Computed values

PBE+D3(BJ) predicts that B5 In1 P6 in P-62m has a volume of 16.9 Å³ per atom.

GGA-PBE gives BiRuLa2O6 in R3 (at 7.5 GPa) a volume of 14.0 Å³ per atom.

SevenNet-l3i5 (machine-learned potential) predicts that C3 N3 Nb2 Ta4 in P-62m has a formation energy of -0.63 eV per atom.

GGA-PBEsol predicts that TaCoW2 in F-43m (+3% biaxial strain in the (001) plane, other dimensions held) (remark: not the ground state) has a density of states within about 0.2 eV of the Fermi level of 0.719 states/eV per atom, a mean Fermi velocity of 2.678 10⁵ m/s, a spin polarisation near the Fermi level of 1.17 %, a largest spin moment on one atom of 1.343 μB, an energy relative to the unstrained cell of 44.17 meV/atom and a mean in-plane stress, positive in tension of 15.10 GPa.

SCAN gives C3 Hf1 Mo1 Ta1 in P-3m1 a density of states within about 0.4 eV of the Fermi level of 0.337 states/eV per atom.

GGA-PBE gives Si3 Sn1 in R3 a theoretical band gap of 0.31 eV.

GGA-PBE predicts that C1 Hf1 Si1 Sn1 in Pmm2 (on the lattice of GeSiCSn) has a mean distance to the nearest neighbour of 2.115 Å and a mean distance from the Hf site to its 4 nearest neighbours of 2.670 Å.

GLLB-SC predicts that a freestanding sheet of Ge2 In1 S5 Sb1 (+2.4% biaxial strain in its plane) has an electron effective mass of 0.26 electron masses.